Relaxed structures from a DFT study of the aqueous cleavage of the Mo-O bond of MoO2(OH)-OMoO2OH (a cluster model of MoO3) by acid hydrolysis with H3O⁺; 1 further explicit water, hydrolysis

They can include metastable forms and fragments. Learned potentials proposed many of the starting structures.

The reactants' complex (7 H, 2 Mo and 9 O atoms, charge +1, singlet), relaxed in B3LYP-D4 in a continuum of water:
18
pbc="F F F"
O 2.808 0.257 0.871
Mo 2.307 0.126 -0.741
O 3.664 0.329 -1.727
O 1.521 -1.582 -0.965
O 1.061 1.483 -1.099
Mo -0.728 1.931 -0.712
O -1.739 0.762 -1.451
O -1.105 3.463 -1.329
O -1.015 1.923 1.109
O -1.049 -1.609 -0.294
O -1.21 -0.579 2.062
H 1.71 -2.1 -1.771
H -1.137 1.028 1.548
H -1.101 -1.276 0.676
H -0.073 -1.679 -0.536
H -1.414 -0.863 -0.845
H -0.477 -0.805 2.66
H -2.023 -0.81 2.544

The products' complex (7 H, 2 Mo and 9 O atoms, charge +1, singlet), relaxed in B3LYP-D4 in a continuum of water:
18
pbc="F F F"
O 1.407 0.762 1.753
Mo 0.036 -0.064 2.35
O 0.012 0.036 4.037
O 0.119 -1.852 1.885
O -1.503 0.759 1.595
Mo 1.286 -0.904 -1.695
O 1.125 -2.215 -0.611
O 2.225 -1.398 -3.01
O 2.142 0.508 -0.864
O -0.449 -0.364 -2.257
O -1.72 1.41 -0.87
H 0.486 -2.075 0.986
H 1.948 0.665 0.1
H -0.651 -0.284 -3.208
H -2.319 0.863 2.12
H -1.222 0.712 -1.424
H -1.289 2.274 -1.011
H -1.633 1.167 0.123

The reactants' complex (7 H, 2 Mo and 9 O atoms, charge +1, singlet), relaxed in B3LYP-D4 in a continuum of water:
18
pbc="F F F"
O 3.969 -0.438 -0.12
Mo 2.337 -0.89 -0.206
O 1.832 -0.814 -1.834
O -0.255 1.245 -1.388
O 1.311 0.344 0.747
Mo -0.454 1.021 0.875
O -0.228 2.679 1.112
O -0.96 0.445 2.381
O -1.182 -0.983 0.02
O 2.077 -2.633 0.409
O -2.464 1.413 0.172
H 0.307 0.587 -1.844
H -1.119 -1.736 0.632
H 2.716 -3.047 1.02
H -1.074 1.319 -1.905
H -0.809 -1.285 -0.826
H -3.06 0.643 0.135
H -2.945 2.132 0.619
